Calculated properties

| crystal | theory | vertical distance across the interface [Å] |
|---|---|---|
| Ir(001)–MgWO4(010) interface | r2SCAN+rVV10 | 2.16 |
| RuAl(110)–Ca-terminated CaZrO3(010) interface | r2SCAN+rVV10 | 2.38 |
| W(110)–Y2O3(110) interface | r2SCAN+rVV10 | 2.29 |
| Cr(110)–corundum-structured Al2O3(11−20) interface | r2SCAN+rVV10 | 1.70 |